Compound & Space group & Method & Mixing enthalpy with respect to P4/mbm Rb$_2$N$_3$I and P4/mbm Cs$_2$N$_3$I [meV/atom] \\
\hline
Cs3RbN6I2 & P4 & HSE06 & 2.471 \\